HfSc2N3 [Immm, orthorhombic]
functional: PBEsol
average DOS within approximately ±0.4 eV of the Fermi level: 0.174 states/eV per atom
Drude ħω_p (rms average over x, y and z): 5.713 eV
orientation-averaged ρλ product: 13.60 10⁻¹⁶ Ω m²
mixing enthalpy with respect to Fm-3m HfN and Fm-3m ScN: -86.86 meV atom⁻¹

HfZrTi2Si8 [Cm, monoclinic], point defect Sb_Si (site 5 of 6), 1 in 16
functional: r²SCAN
average DOS within approximately ±0.4 eV of the Fermi level: 0.317 states/eV per atom

Ga2NP [P3m1, trigonal], under -4.5% of biaxial strain in the (0001) plane
functional: PBEsol
average DOS within approximately ±0.4 eV of the Fermi level: 0.102 states/eV per atom

Pa4S7O [P-43m, cubic]
functional: LDA
average DOS within approximately ±0.4 eV of the Fermi level: 1.825 states/eV per atom
near-EF spin polarization: 30.61 %
largest single-site spin moment (m_max): 0.638 μB